DFT results

| Formula | Space group | Case | Theory | Remark | Result |
|---|---|---|---|---|---|
| Pt3Pd7 | P-1, No. 2 | Pd-site Au (site 1 of 4), site fraction 1/21 | HSE | - | DOS within ~0.4 eV of EF 1.096 states/eV per atom |
| CaMg4Sn3 | P4/mmm | Cd substituting for Mg, 12.5% Cd | r²SCAN | - | a 4.728 angstrom; lattice constant c 9.509 angstrom; average distance from the impurity site to the 4 nearest atoms 2.942 angstrom; relative change in mean atomic volume 0.081 % |
| Ti4MoAl3 | Cm, No. 8 | neutral Ti vacancy defect (next to 2 Al, 2 Mo and 8 Ti), calculated in a cell of 32 atoms | HSE | - | DOS within ~0.4 eV of EF 0.592 states/eV per atom |
| Sc2HfRu3 | P4/mmm | - | SCAN+rVV10 | - | calculated VBM–CBM gap 0.00 eV |
| TaWSe4 | Pmma, No. 51 | neutral Se vacancy defect (next to 2 Ta and 1 W), 24-atom supercell, elemental reference states | r2SCAN+rVV10 | - | formation enthalpy 2.89 eV |
| Ag9Cu | P2/m, No. 10 | - | EAM (force field) | - | V/N 16.7 Å3/atom |
| Sb6S4Te5 | - | neutral Te on the S site (site 1 of 4) in a sheet, 30-atom supercell, elemental reference states | DFT-LDA | doubtful: it includes the strain energy of another functional's geometry | formation enthalpy 0.21 eV |
| Mn2FeAl | F-43m, No. 216 | neutral Al vacancy defect, calculated in a cell of 32 atoms | GGA-PBEsol | doubtful: a reported test of magnetic order or of stability may not show what is said of it | M_tot per cell 24.61 μ_B; max. atomic spin moment ms 2.188 μ_B |